When an indium–phosphorus divacancy (Va_In–Va_P) in zincblende InP (charge -1, spin 1/2, about C3v symmetry, nucleus: P with 4 In at 2.53 to 2.61 Å, 2.53 Å from the atom with the most spin, mean of 6 alike) is calculated with r²SCAN on HSE06 geometries (remark: this charge is never the stable one; the isotropic part lacks core polarization), the ³¹P Fermi contact hyperfine constant is 15.8 MHz and the ³¹P dipolar HFC A_dip (A∥ = A_iso + 2A_dip) is 6.29 MHz. When phosphorus-doped 2H-MoTe2 (P63/mmc) at a doping level of 5.4×10²⁰ atoms/cm³ (2.08% Te-site substitution) (bulk layered crystal, periodic array of neutral dopants, at the undoped r2SCAN+rVV10 lattice) is calculated with r²SCAN+rVV10 (remark: not checked against measurements), the ⟨Δa/a⟩ expected on full cell relaxation is -0.196 %, the relative change in lattice parameter c on relaxing the cell is -0.432 %, the basal-plane strain upon cell relaxation is -0.078 %, the linear lattice strain per unit dopant concentration is -3.63 Å3 and the calculated change in Eg due only to the lattice strain from the dopants is -0.021 eV. When the gas-phase dissociative electron attachment e⁻ + [AlBr3]2 → AlBr3⁻ + AlBr3 is calculated with r²SCAN-D4//ωB97X-D3(BJ) (remark: not checked against measurements), the thermodynamic threshold energy at 0 K is -0.45 eV. When monoclinic (P21/c) Hf0.5Zr0.5O2 with Yb on 6.25% of the cation sites and compensating vacancies on 1.56% of the O sites (stress-free, one quasi-random Hf15Zr15Yb2O63 cell) is calculated with DFT (r2SCAN) (remark: not checked against measurements), the mean high-frequency relative permittivity is 4.63. When SiCl adlayer on the Co(0001) surface (0.85 nm² cell) is calculated with RPBE//rev-vdW-DF2 (remark: not checked against measurements; at best metastable in rev-vdW-DF2; a forced packing, past saturation), the mean formation energy per adsorbate at 11.8 per nm², referenced to SiH4(g), HCl(g) and H2(g) is -0.47 eV and the mean formation energy per adsorbate at 12.9 per nm², referenced to SiH4(g), HCl(g) and H2(g) is -0.02 eV. When gaseous Co(CO)2(NO)(OH2)⁻ (doublet, in loosely held pieces, anion of: aquadicarbonyl(nitrosyl)cobalt) is calculated with ωB97X-D3(BJ), the ZPE is 1.269 eV. We ran hybrid DFT (HSE06) on a N-on-O antisite defect (N_O) in sinoite (Si2N2O) (charge 0, spin 1/2, about Cs symmetry, nucleus: Si with 1 O at 1.62 Å and 3 N at 1.72 to 1.73 Å, 3.14 Å from the atom with the most spin, mean of 2 alike) (remark: the isotropic part lacks core polarization) and found that its ²⁹Si Fermi contact term is 1.15 MHz and its ²⁹Si dipolar hyperfine coupling T (A∥ = a_iso + 2T) is -0.42 MHz. When the reaction [Cl]* + Ru(EtCp)2 → EtCp* + [Cl]Ru(EtCp) (Ru(EtCp)2 = bis(ethylcyclopentadienyl)ruthenium) at a full inhibitor layer of trichloro(propyl)silane (bound by Si(nPr)Cl3 → SiC3H7Cl2* + Cl*; 1.7 per nm²), less one molecule per cell, on clean TiN(100) (1.78 nm² cell, gas at 10 Pa) is calculated with transition-state theory on optB88-vdW//r²SCAN+rVV10 (remark: not checked against measurements; no saddle was found; the products lie above the transition state; with estimated vibrations), the log10 of the probability of reaction per gas-surface collision at 250 °C is -27.4. When the recoil ejection of Cl from the surface of hydrogen-terminated silicon (111) surface (one H per topmost atom) after uptake of 5.2 HCl per square nanometer (kick along the outward normal to the Cl atom, which has 1 Cl-Si bond to the surface and is outermost, 1.15 nm² cell at 0 K, one trajectory after a recoil of 6.204 eV) is calculated with r²SCAN molecular dynamics, the restoring force on Cl at 9.27 fs is 2.72 eV/Å, the restoring force on Cl at 20.02 fs is 2.57 eV/Å, the restoring force on Cl at 32.65 fs is 2.08 eV/Å, the restoring force on Cl at 45.85 fs is 1.65 eV/Å, the restoring force on Cl at 63.45 fs is 0.75 eV/Å and the restoring force on Cl at 83.25 fs is 0.34 eV/Å. When an O atom (in C3H5O2; bonded to C, and to Hf of the surface; one of 2 alike) of reacted EtCOOH (split into C3H5O2 (on Hf) and H (on O)) on hydroxylated monoclinic HfO2(-111), with 2.3 terminal OH and 2.3 bridging OH per nm² (coverage 0.76 per nm²) is calculated with r²SCAN ΔSCF on r²SCAN+rVV10 geometries (remark: its lab check passed, but had no case like this; other products may be lower), the oxygen 1s ionisation energy referred to the adsorbate-free surface's vacuum level after calibration against a single measured line is 537.12 eV, the O 1s chemical shift referenced to the substrate's own O 1s line is 1.92 eV, the initial-state contribution to the O 1s core-level shift relative to the substrate peak is 0.86 eV and the final-state (screening) contribution to the O 1s binding energy shift from the substrate line is 1.06 eV. When Zn in place of one Ru atom 4.2 Å below the Ru(0001) surface is calculated with RPBE on rescaled rev-vdW-DF2 geometries (remark: the same calculation in rev-vdW-DF2 missed its lab check on pure metals), the reaction energy ΔE for host + Zn(s) → Zn-substituted host + Ru(s) is 0.44 eV. We ran r²SCAN+rVV10//rev-vdW-DF2 on the reaction H2* + F* → HF* + H* on Si-terminated C49-TiSi2(021) (axes a < c < b) (remark: the same calculation in rev-vdW-DF2 missed its lab check) and found that its ΔE‡ from the separately adsorbed reactants is 1.22 eV. When the Si–vacancy pair (Si_Ir–Va_Ir) in face-centered cubic Ir (in the lowest form on its migration path) is calculated with DFT (r2SCAN) (remark: the same calculation in PBEsol missed its lab check), the minimum principal component of the elastic dipole tensor (positive = expansive) is -17.0 eV, the second-largest principal component of the elastic dipole tensor (positive if the defect expands the lattice) is -15.8 eV and the P1 (elastic dipole principal values ordered P1 ≥ P2 ≥ P3, positive for dilatation of the crystal) is -15.4 eV. We ran hybrid DFT (HSE06) on near-interface oxygen vacancy in a-ZrO2/a-SiO2 (1.2 Å into the amorphous ZrO2 from interface 1, total charge +1, reaction: H in the O vacancy → the vacancy + H on a nearby anion) (remark: one path at one site in one model; an end point may not be fully relaxed; the products have a lower arrangement; not checked against measurements) and found that its ΔE_rxn is 2.37 eV. We ran r²SCAN+rVV10 on wurtzite-type AlN with gadolinium substituted on 8.33% of the cation sites ((0001) film at 0% biaxial strain, one quasi-random Al44Gd4N48 cell, lowest unconstrained path found for polarization reversal in 48 formula units) (remark: 4f levels left out) and found that its volume per cation at the transition state is 22.13 Å3, its transition-state c/a ratio is 1.606 and its calculated bandgap (at the transition state) is 3.63 eV. When the O-site N dopant in amorphous InGaZnO (In/Ga/Zn = 4/1/1) (at an O site originally bonded to Ga at 1.98 Å, Zn at 2.05 Å, In at 2.11 Å, In at 2.21 Å) is calculated with DFT (r2SCAN) (remark: a learned potential made the glass; not checked against measurements, and a related check on crystals missed; a single hole may be bound too weakly; one site in one model; may include the glass's own relaxation; includes a lasting rearrangement of the glass), the effective U of the defect is -0.41 eV. We ran binary-encounter-Bethe (BEB) theory on Hartree-Fock orbitals with an ωB97M-V threshold on gaseous Ge(allyl)Me3 (name: (allyl)trimethylgermane) (remark: not checked against measurements) and found that its total electron-impact ionization cross section at 70 eV is 19.6 Å², its total electron-impact ionization cross section at 100 eV is 18.9 Å², its total electron-impact ionization cross section at 200 eV is 14.7 Å², its total electron-impact ionization cross section at 500 eV is 8.48 Å² and its total electron-impact ionization cross section at 1000 eV is 5.10 Å². When an O atom (bonded to 1 In and 3 Zn at 1.96 to 2.10 Å) in amorphous In-Zn mixed oxide with a molar In-to-Zn ratio of 1:3 (defect-free, quenched sample 2) is calculated with r²SCAN with semicore states (remark: such values missed their lab check; a learned potential made the glass), the C_Q(¹⁷O) is 3.41 MHz. When H interstitial in amorphous In-Ga-Zn-O (In:Ga:Zn = 2:2:1) (168-atom sample no. 1) is calculated with HSE06 + transition-state theory with r²SCAN prefactors (remark: a learned potential made the glass; the activation energy is too high, to judge by measurements), the activation energy Ea for diffusion of the defect with charge +1 between 100 and 400 °C is 1.26 eV and the log10 of the pre-exponential factor of the diffusion coefficient in cm²/s, q = +1, from 100 to 400 °C is -0.9. When the etch step (*O)3SiF + HF(g) → (*O)2SiF2 + *OH (HF breaking the Si-O back bond) on α-cristobalite SiO2(101) with 4.9 single silanols per nm² (1.63 nm² cell) is calculated with RPBE//r²SCAN+rVV10 (remark: r2SCAN+rVV10 missed its lab check on barriers), the activation barrier relative to the adsorbed state is 1.59 eV, the energy of the TS referenced to the separated reactants is 1.23 eV and the activation energy of the reverse reaction is 0.51 eV. We ran hybrid DFT (HSE06) on N-doped amorphous In-Zn-O (one N_O, In:Zn = 1:2) (at an O site originally bonded to Zn at 1.88 Å, In at 2.03 Å, In at 2.05 Å) (remark: a learned potential made the glass; not checked against measurements, and a related check on crystals missed; one site in one model) and found that its transition level ε(+/-) measured from the VBM is 1.28 eV. When Li2RhIn (space group F-43m, No. 216) (r2SCAN structure) is calculated with DFT (r2SCAN), the ballistic-limit conductance per cross-sectional area, current crossing the (001) plane is 0.726 ×10¹⁵ S/m², the ballistic-limit conductance per cross-sectional area, current crossing the (110) plane is 0.683 ×10¹⁵ S/m² and the ballistic-limit conductance per cross-sectional area, current crossing the (111) plane is 0.687 ×10¹⁵ S/m². When an O atom (bonded to 2 In and 1 Ga; 2.99 Å from the defect) at an O vacancy holding one H (charge +1; as H on metal; the missing O was bonded to 2 In and 1 Ga; nearest metals In at 1.8 Å, In at 2.0 Å, Ga at 2.8 Å, In at 3.6 Å and Ga at 3.7 Å) in amorphous In-Ga mixed oxide with a molar In-to-Ga ratio of 1:1 is calculated with DFT (r2SCAN) (remark: not checked against measurements; a learned potential made the glass; includes a lasting rearrangement of the glass; without the cell's charged background, about 0.2 eV higher per unit of positive charge; with the core hole its sign may differ), the O 1s BE shift (initial state only) vs. mean O BE of the defect-free film is 0.03 eV and the initial-state oxygen 1s core-electron binding energy minus that of the same atom without the defect is -0.08 eV. When the (110) surface of tetragonal (P42/nmc) ZrO2 (indexed on the primitive cell, with water at a chemical potential of -1.0 eV from a free molecule's energy at 0 K, lowest termination found) is calculated with r²SCAN+rVV10 (remark: not checked against measurements), the water coverage is 7.6 H2O per nm².